DFT results

Q: What does r2SCAN+U give for tetragonal Mg3Ni4MnO8 (magnesium nickel manganese oxide) [I4/mmm]?
A: The density is 5.41 g/cm3 and the energy above the convex hull of competing phases is 16 meV per atom.

Task: estimate the HSE06 hybrid DFT result for delafossite CuTaN2 [R-3m].
Answer: calculated minimum vertical gap between the valence and conduction bands 1.75 eV

Task: estimate the HSE06 hybrid DFT result for ZrAl8C7 [R-3m].
Answer: calculated minimum vertical gap between the valence and conduction bands 1.16 eV, density 3.50 g/cm3 and energy above the convex hull of competing phases 13 meV per atom

Task: estimate the r2SCAN meta-GGA result for tetragonal Ni-Cu-In-Sn compound NiCu2In5Sn [P4/mbm].
Answer: net magnetization 0.00 Bohr magnetons per atom

Task: estimate the r2SCAN meta-GGA result for the (001) surface of Sr6Sn2O [P21/c] (remark: may be polar).
Answer: surface formation energy 0.63 J/m2

Task: estimate the r2SCAN meta-GGA result for rhombohedral GaGeSe [R-3m].
Answer: shear modulus 18 GPa and modulus of elasticity in tension 45 GPa

Task: estimate the r2SCAN meta-GGA result for interstitial H in Ru3OsSi4 [Im-3m].
Answer: single-atom hydrogen binding energy in the host -1.90 eV, volume change on inserting one H atom 3.9 Å³ and total magnetic moment of the cell with one extra H atom relative to the pristine cell 0.00 Bohr magnetons

Task: estimate the r2SCAN meta-GGA result for Ti3VO6 [R3].
Answer: average volume per atom 10.3 Å3/atom

Task: estimate the r2SCAN+rVV10 result for monoclinic RbIn2Te4 (rubidium indium telluride) [C2/m].
Answer: formation energy from the elements -0.62 eV/atom

Task: estimate the r2SCAN meta-GGA result for monoclinic Hf6Zr8N19 (hafnium zirconium nitride) [C2/m].
Answer: calculated band gap 0.00 eV

Task: estimate the HSE06 hybrid DFT result for orthorhombic ScAlO3 (scandium aluminum oxide) [Pnma].
Answer: ion-clamped dielectric constant 3.29, frequency of the lowest-lying optic mode at the zone centre 94 cm^-1 and max. Gamma-point phonon frequency (incl. LO/TO splitting) 911 cm^-1

Q: What does HSE06 hybrid DFT give for trigonal Ca26ThC27Se9 [P3m1]?
A: The net magnetization is 0.00 Bohr magnetons per atom.